Simulation summary

Q: What does r2SCAN+rVV10 give for Al3 C1 Hf5 (space group P6_3/mcm, hexagonal)?
A: The equilibrium crystal shape (ECS) elongation is 1.07, the flatness of the Wulff polyhedron is 1, the relative area of the most exposed facet family in the Wulff construction is 31 %, the Wulff-averaged surface energy is 2.21 J/m², the formation energy ΔEf for a 5 nm crystallite is -0.223 eV atom⁻¹ and the equilibrium morphology sphericity is 0.97.